Crystal	System	Theory	Remark	Harmonic vibrational frequency [cm⁻¹]
AlN(10-10) passivated with one OH group on every outermost Al and one H atom on every outermost N	band of the bend of NH bonded to three Al (the higher in wavenumber of 2 such; one mode per cell) at the reacting site after the step O-H* + HfCl4 → O-HfCl3* + HCl, A_cell = 0.9 nm²	PBEsol	the product may have lower forms	1009